Calculated properties

Calculations on monoclinic SiGe5Sb8 (Pm) with GGA-PBEsol yield an average volume per atom of 29.6 Å3/atom.
With PET-OMat-S (machine-learned potential), we obtain for trigonal AgAuB2C2 (P-3m1) (remark: doubtful: it includes the strain energy of another functional's geometry) a ΔE_f of 0.35 eV/atom.
Calculations on ReSTe (F-43m) with GGA-PBEsol yield a K_0 of 81 GPa.
Calculations on LiH (Fm-3m) (+2% uniaxial strain along [111], other dimensions held) with DFT-LDA yield a strain energy of 0.827 meV per atom and a uniaxial stress (+ tensile, − compressive) of 2.152 GPa.
With GGA-PBE, we obtain for rhombohedral Cd2SnGeO6 (R3) (+0.8% equibiaxial strain in (0001)) a unit cell dimension a of 5.431 angstrom, a unit-cell edge length c of 15.08 angstrom, a density of 6.622 g cm⁻³, a mean nearest-neighbour (NN) spacing of 2.028 angstrom, a shortest Sn–neighbor distance in the first coordination shell of 2.085 angstrom and a distance from tin to the furthest atom in its first coordination sphere of 2.137 angstrom.
With GGA-PBE, we obtain for trigonal Ge3Si5 (P3m1) (-1% equibiaxial strain in (0001)) (remark: doubtful: the gap is so narrow that the bands may be inverted) a direction-averaged hole mass m_h (harmonic mean) of 0.152 m₀.
Calculations on monoclinic Ni3Cu5 (Cm) (+0.75% equibiaxial strain in (001)) with GGA-PBE (remark: doubtful) yield a mean density of states in a window of roughly ±0.2 eV centred on E_F of 0.770 states/eV per atom.
With rev-vdW-DF2, we obtain for a nanosheet of BO2N (remark: doubtful) an ionization potential of 7.82 eV.